Calculated properties

amorphous gallium-zinc oxide (1:1 Ga:Zn), O atom (bonded to 2 Ga and 1 Zn; 3.97 Å from the defect) at an O vacancy holding one H (charge -1; as H on metal; the missing O was bonded to 2 Ga and 1 Zn; nearest metals Ga at 1.2 Å, Ga at 1.8 Å, Zn at 2.1 Å, Ga at 3.4 Å and Ga at 3.7 Å) | HSE06 on r2SCAN geometries (remark: such values missed their lab check; a learned potential made the glass; metals trap two of the electrons) | electric quadrupole coupling constant C_Q of the O-17 nucleus: 5.88 MHz
c-In$_{2}$O$_{3}$, W on the In site adjacent to the O self-interstitial, most stable configuration of each charge state | r2SCAN (remark: not checked against measurements) | relaxation volume ΔV$_{rel}$ of the +1 charge state, Fermi energy at the valence band edge: 1.6 Å^3 | defect relaxation volume in charge state +1 at E$_{F}$ = E$_{CBM}$: 7.0 Å^3 | min. slope of formation energy vs. (001) biaxial tensile strain across orientational variants of the defect, q = +1, E$_{F}$ = VBM: -41 meV/% | max. slope of formation energy vs. (001) biaxial tensile strain across orientational variants of the defect, q = +1, E$_{F}$ = VBM: -4 meV/% | strain derivative of the defect formation energy for uniaxial stress along [110] (tensile strain positive), charge state +1, E$_{F}$ at the VBM, minimum over defect orientations: -38 meV/% | maximum strain derivative of the defect formation energy over orientations, uniaxial tension along [110], charge state +1, Fermi level at the VBM: 36 meV/%
Si (Fd-3m), interstitial Pd at the Lomer edge dislocation, Burgers vector 1/2⟨110⟩, line along ⟨110⟩, glide plane (001), core structure: 5/7 ring, one defect per 15.4 Å of line | HSE06 on r2SCAN geometries (remark: not checked against measurements; the crystal between the cell's cores is strongly sheared) | most stable charge state at the dislocation core with the Fermi level at mid-gap: 0.00 e | equilibrium charge state q in the bulk for E$_{F}$ = E$_{VBM}$ + E$_{g}$/2: 0.00 e
β-Si$_{3}$N$_{4}$(0001) functionalized with NH$_{2}$ at 6.0/nm² and NH at 6.0/nm², band of the scissor of NH2 bonded to Si (7 modes per cell) at the reacting site before the step N-H* + MoCl5 → N-MoCl4* + HCl, cell area 1.5 nm² | PBEsol (remark: not checked against measurements; rough, from few k-points) | total in-plane IR intensity per cell (both components added): 52 km/mol
InP, Ni on the In site, -1 charge state with 2 unpaired e⁻ | PBEsol (remark: its small supercell probably lowers the symmetry; from a small supercell, whose images affect the defect strongly; sensitive to a small gap between the defect's levels) | on-site force constant of Ni along the softest direction: 7.9 eV/Å² | on-site IFC of Ni (intermediate axis): 8.0 eV/Å² | on-site force constant of Ni along the stiffest direction: 9.5 eV/Å²
cubic rocksalt (B1) GaN with lithium and hafnium substituting 2.08% and 4.17% of the cations, respectively, zero pressure, one Ga$_{45}$Hf$_{2}$LiN$_{48}$ SQS | r2SCAN (remark: the same calculation in r2SCAN+rVV10 missed its lab check) | energy relative to the wurtzite phase: 826.5 meV per formula unit
Si vacancy near the interface of a SiO$_{2}$ layer on 4H-SiC(1$\bar{1}$00), in 4H-SiC, d = 5.5 Å from interface 1, site CN = 4 (C) | HSE06 (remark: one site in one model) | net spin magnetic moment in charge state -1: 3 μ_B | d$_{min}$(C–C) across the vacancy, q = -1: 3.27 Å | Hirshfeld spin on the main spin-bearing atom, C, q = -1: 0.49 μ_B
GaN, In on the Ga site adjacent to a H interstitial, charge -1, atom: N with 3 Ga at 1.89 to 1.95 Å and 1 In at 2.14 Å, 2.1 Å from the defect | r2SCAN ΔSCF (remark: such values missed their lab check) | binding-energy shift of the N 1s photoemission peak from its position in the defect-free material: -1.01 eV | N 1s BE shift due to initial-state effects, relative to the perfect lattice: -0.96 eV | ΔE$_{B}$(N 1s) due to final-state effects (vs. the pristine host): -0.05 eV
short-circuited VN(001)/KNbO$_{3}$(001)/VN(001) heterostructure with KNbO$_{3}$ in the tetragonal P4mm phase, 16 cation planes thick, ending in NbO2 below and KO above, rock-salt VN strained to fit the film, started as one domain, polarized toward the top interface, polarity named as it started, at the interface that the polarization points away from | r2SCAN+rVV10 (remark: not checked against measurements; the film split into two opposed domains, so its polarization and field are only means) | area-normalised count of contacts from film oxygen to electrode vanadium: 12.7 per nm² | shortest contact distance between film O and electrode V atoms: 2.12 Å | average O(film)–V(electrode) contact distance: 2.14 Å | area-normalised count of contacts from film niobium to electrode nitrogen: 6.3 per nm² | shortest contact distance between film Nb and electrode N atoms: 2.24 Å | average Nb(film)–N(electrode) contact distance: 2.24 Å
pristine Ir(111), ordered monolayer of the carboxylic acid C11H5F17O2 (R-COOH → RCOO* + ½ H2, R = 1H,1H,2H,2H-perfluorodecyl), areal density 3.14 nm⁻², 2-molecule supercell | optB88-vdW on rev-vdW-DF2 geometries (remark: not checked against measurements; a thicker slab probably binds a little more strongly) | monolayer formation energy per molecule from the uncoated substrate and the vapor (negative values favorable): -1.92 eV
sinoite (N$_{2}$OSi$_{2}$), Al on the Si site adjacent to B on the Si site, charge +1, spin 3/2, about C1 symmetry, nucleus: Al with 1 O at 1.67 Å and 3 N at 1.79 to 1.90 Å, part of the defect, 1.89 Å from the atom with the most spin | DD-PBE0 on HSE06 geometries (remark: the isotropic part lacks core polarization) | isotropic ²⁷Al HFCC: -17.9 MHz | b(²⁷Al) = (A$_{∥}$ − A$_{iso}$)/2: 0.30 MHz
amorphous Ga-Zn oxide (Ga:Zn = 2:1), O atom (bonded to 2 Ga and 1 Zn; 2.19 Å from the defect) at an O vacancy with one H 3.0 Å away (charge -1; as H on metal; the missing O was bonded to 2 Ga and 2 Zn; the metals nearest to the vacant site are Ga at 1.1 Å, Ga at 1.7 Å, Zn at 2.5 Å, Ga at 3.2 Å and Zn at 3.4 Å) | r2SCAN (remark: such values missed their lab check; a learned potential made the glass; metals trap two of the electrons; includes a lasting rearrangement of the glass) | electric quadrupole coupling constant C_Q of the O-17 nucleus: 4.96 MHz | EFG asymmetry parameter η: 0.28
fourth transition state for breaking the Si-O bond of SiF$_{3}$-OSiH$_{3}$ by HF in water, with SiF$_{3}$-OSiH$_{3}$ as a cluster model of SiO$_{2}$, 4 further explicit waters, etchant at 1 mol/L, associative path; at this point: Si-O breaks | ωB97M-V/SMD//B3LYP-D4 | Wiberg bond index of the Si–O bond to the leaving group: 0.03 | central Si atomic charge (IAO): 2.07 e | IAO atomic charge on the departing O atom: -0.92 e
H$_{2}$O* → OH* + H* on Rh(111) precovered with 11.9 F/nm², surface cell area 1.01 nm² | harmonic transition-state theory on optB88-vdW//rev-vdW-DF2 (remark: the same calculation in rev-vdW-DF2 missed its lab check on clean surfaces' barriers) | log10 k$_{fwd}$ (s⁻¹) at 200 °C: -12.2 | log10 k$_{fwd}$ (s⁻¹) at 300 °C: -7.7 | log10 k$_{fwd}$ (s⁻¹) at 400 °C: -4.6 | base-10 logarithm of the per-site reverse rate constant in s⁻¹ at 300 °C and unit coverages: 9.3 | log10(reaction probability per collision from the gas) at 300 °C, site blocking by the layer ignored: -11.7
amorphous indium-zinc oxide (1:5 In:Zn), O atom (bonded to 1 In and 3 Zn; 3.33 Å from the defect) at an O vacancy (charge +2; the missing O was bonded to 4 Zn; nearest metals Zn at 2.1 Å, Zn at 2.4 Å, Zn at 2.5 Å, Zn at 3.1 Å and Zn at 3.2 Å) | r2SCAN (remark: not checked against measurements; a learned potential made the glass; includes a lasting rearrangement of the glass; without the cell's charged background, about 0.2 eV higher per unit of positive charge; with the core hole its sign may differ) | O 1s XPS binding energy shift (initial-state approximation) referenced to the mean of all O sites in the defect-free film: -0.06 eV | initial-state contribution to the O 1s binding energy shift, referenced to the same atom with no defect present: 0.25 eV
zero-bias junction of FE Hf$_{0.5}$Zr$_{0.5}$O$_{2}$(001) (Pca2_1) with O-terminated RuO$_{2}$(100) on both sides, 8 cation planes thick, ordered alloy, rutile RuO2 strained to fit the film, abrupt single-domain model, polarization counted from cubic fluorite, with 1/2 N added for each outermost cation at its top interface, polarized toward the top interface | r2SCAN+rVV10 (remark: not checked against measurements; sensitive to spin; sensitive to spin in the reference capacitor; the reference film became distorted at an interface) | electron barrier shift ΔΦ$_{e}$ at the upper interface (nonstoichiometric minus stoichiometric): 1.21 eV
the second transition state in the aqueous oxidation of the Si-H bond of SiH2(GeH3)-H (a cluster model of SiGe) by H2O2 with NH3, 3 further explicit waters, etchant at 1 mol/L, its parts already together, multistep oxidation; at this point: H-O forms, Si-H breaks and O-O breaks | ωB97M-V/SMD//B3LYP-D4 | Wiberg bond index of the Si–H bond to the leaving group: 0.54 | central Si atomic charge (IAO): 0.69 e | IAO atomic charge on the departing H atom: -0.19 e
AlCV$_{2}$ (#194), $\mathrm{Ag_{i}}$ diffusion | PBEsol on r2SCAN geometries (remark: not checked against measurements) | in-plane migration barrier, (001) plane: 0.31 eV | upper bound on the 3D migration barrier: 7.76 eV | dissolution energy of Ag at the rate-limiting saddle point (reference: bulk silver): 4.03 eV
acid hydrolysis with H$_{3}$O⁺ of the Si–H bond of Si(SiH$_{3}$)$_{2}$F–H, a Si cluster model, in water, with 3 extra explicit water molecules and 1 M etchant, via an associative route | DLPNO-CCSD(T)/CBS//B3LYP-D4 plus ωB97M-V/SMD solvation (remark: this method missed its lab check; probably too high, as the hydronium must stay beside the bond) | overall free-energy barrier ΔG‡ (25 °C, largest climb from the reactants or any earlier minimum): 120.0 kJ/mol | base-10 logarithm of the per-bond Eyring rate in s⁻¹ at 25 °C and an etchant concentration of 1 mol L⁻¹: -8.2
amorphous In-Ga-Zn oxide (In:Ga:Zn = 1:4:1), Zn atom (neighbours O at 1.92, 1.95 and 2.03 Å; nearest metal Ga at 2.56 Å; 2.07 Å from the defect) at an O vacancy with one H 3.7 Å away (charge 0; as H on metal; the missing O was bonded to 3 Ga; the metals nearest to the vacant site are Ga at 1.5 Å, Zn at 2.1 Å, Ga at 2.6 Å, Ga at 3.1 Å and In at 4.0 Å) | r2SCAN (remark: a learned potential made the glass; this form is never the stable one in HSE06) | s-projected atomic spin population (PAW sphere): 0.056 electrons | spin-up minus spin-down p occupancy of the atom's PAW sphere: 0.066 electrons | d spin density integrated over the atom's PAW sphere: 0.019 electrons
α-AlF3(01-12) with one added AlF3 unit, ligand transfer F* + SiI(CH3)3 → I* + SiF(CH3)3, which hands I to the added Al atom (originally bonded to 5 F), 1.92 nm² cell | rev-vdW-DF2//r2SCAN+rVV10 (remark: not checked against measurements; the product has a lower form) | energy of the separated products relative to the separated reactants: 0.73 eV | desorption energy (E$_{des}$) of the gas-phase product: 1.30 eV
wurtzite GaN with 8.33% Be and 8.33% Hf on the cation sublattice, σ = 0, monodomain, single SQS configuration, Ga$_{40}$Be$_{4}$Hf$_{4}$N$_{48}$ | PBEsol (remark: the same calculation in r2SCAN+rVV10 missed its lab check) | piezoelectric coefficient d$_{33}$: 4.0 pm/V | piezoelectric coefficient d$_{31}$: -1.9 pm/V | piezoelectric coefficient d$_{15}$: -3.1 pm/V | d33,f piezo coefficient of a clamped thin film (c-axis direction): 2.84 pm/V
unpassivated hexagonal La$_{2}$O$_{3}$(0001), etch step COF2(g) → COF (on 1 La and 1 O) + F (on 3 La), with the surface's La-O formed (COF2 breaking its C-F bond), 1.20 nm² surface cell | r2SCAN+rVV10 (remark: the saddle covers only a later part of the step; charges from the smooth valence density) | net Bader charge on the La atom involved in the reaction at the transition state: 2.13 e | net Bader charge on the O atom involved in the reaction at the transition state: -1.33 e | net Bader charge on the C atom involved in the reaction at the transition state: 2.33 e | net Bader charge on the F atom involved in the reaction at the transition state: -0.68 e
monoclinic O$_{2}$Zr, Cl on the O site adjacent to Si on the Zr site, most stable configuration of each charge state | DD-r2SCAN (remark: not checked against measurements) | relaxation volume ΔV$_{rel}$ of the -1 charge state, Fermi energy at the valence band edge: 5.9 Å^3 | defect relaxation volume in charge state -1 at E$_{F}$ = E$_{CBM}$: 5.6 Å^3 | change in formation energy per unit tensile biaxial strain in the (001) plane for charge state -1 with the Fermi level at the valence band maximum: -80 meV/% | ∂E$_{form}$/∂ε for [100] uniaxial loading with free lateral relaxation, tensile strain positive, charge -1, Fermi energy at the VBM: -36 meV/%
bare wurtzite ZnO(10-10), ordered monolayer of the sulfonic acid C18H38O3S (R-SO3H → RSO3* + H*, R = octadecyl, H* on a surface anion), 2.39 molecules per nm², 2 per cell | rev-vdW-DF2 (remark: this kind of calculation missed its lab check; such changes were mostly too negative) | vacuum level shift ΔE$_{vac}$ on coating, excluding band bending: -0.25 eV
pristine Re(0001), ordered monolayer of the phosphonic acid C8H19O3P (R-PO(OH)2 → RPO3H* + ½ H2, R = octyl), areal density 4.36 nm⁻², 2-molecule supercell | rev-vdW-DF2 | number of gauche dihedrals in the tail chains: 0 per cell | average number of molecule–surface bonds: 3 per molecule | mean bonding distance between oxygen in the molecule and rhenium in the surface: 2.29 Å
bare, unpassivated NiSi(010) (space group No. 62, Pnma setting, b shortest), O atom (bonded to C and Ti, and to Si of the surface; one of 2 alike) of intact adsorbed Ti(OiPr)4, adsorbate coverage of 0.44 per nm² | r2SCAN ΔSCF on r2SCAN+rVV10 geometries (remark: its lab check passed, but had no case like this; the thin slab distorts; the surface is metastable, as it has a lower form; partly dissociated, with a bond stretched by over 18%) | O 1s BE (vs. E$_{F}$, one-point calibration to experiment): 532.25 eV
Nb4N3 (I4/mmm), Mo migration by the interstitial mechanism | r2SCAN (remark: not checked against measurements; a lower path may be missing) | barrier to long-range 3D migration: 2.62 eV | dissolution energy of Mo at the rate-limiting saddle point (reference: bulk molybdenum): 9.86 eV
3C-CSi, Co on the Si site, 3C polytype, charge -2, spin 3/2, about Td symmetry, nucleus: Si with 4 C at 1.82 to 1.90 Å, 3.07 Å from the atom with the most spin, mean of 12 alike | PBEsol on HSE06 geometries | Voronoi spin population of the atom: 0.024 electrons
Ni (#225), unsupported 1.2-nm-thick nanosheet with (111) faces, made, number of atomic layers N = 6 | r2SCAN on rescaled PBEsol geometries | maximum atomic magnetic moment: 0.78 μ_B | minimum atomic magnetic moment m$_{min}$ (negative when opposite to the largest moment): 0.71 μ_B | net total of the atom-resolved magnetic moments (6-atom cell): 4.54 μ_B
short-circuited Ir(111)/Hf$_{0.5}$Zr$_{0.5}$O$_{2}$(111)/Ir(111) capacitor with the film in the ferroelectric Pca2_1 phase, 6 cation planes thick, ordered alloy, fcc Ir strained to fit the film, abrupt single-domain model, polarization counted from cubic fluorite, with 1 O added for each outermost cation at its top interface | RPBE on r2SCAN+rVV10 geometries (remark: not checked against measurements) | change in mean electron barrier of both interfaces on polarization reversal (P$_{up}$ − P$_{down}$): -0.11 eV | areal energy difference ΔE/A (polarised up minus polarised down): -0.86 J/m^2
entrance-channel complex of the gas-phase abstraction Al(N(CH$_{3}$)$_{2}$)3 + NH$_{2}$ ⟶ Al(CH$_{3}$NCH$_{2}$)(N(CH$_{3}$)$_{2}$)2 + NH$_{3}$, 2S+1 = 2 | ωB97M-V//ωB97X-D3(BJ) (remark: not checked against measurements) | ΔH_298 with respect to the isolated reactants: -170.8 kJ/mol